{"compound": "PdGa2S4", "space_group": "#12", "method": "r²SCAN+rVV10", "mass per unit volume [g/cm^3]": 4.58, "energy relative to competing phases [meV atom⁻¹]": 82, "cohesive energy [eV/atom]": 3.89}
{"compound": "chromium(IV) oxide", "space_group": "#12", "method": "r²SCAN+U", "rigidity modulus [GPa]": 79, "Young's modulus (Y) [GPa]": 207}
{"compound": "BaNdV2O6", "space_group": "#225", "system": "spin-restricted", "method": "DFT-PBE", "rigidity modulus [GPa]": 97, "Young's modulus (Y) [GPa]": 247}
{"compound": "BaYAgS3", "space_group": "#12", "method": "r²SCAN+rVV10", "calculated VBM–CBM gap [eV]": 1.19}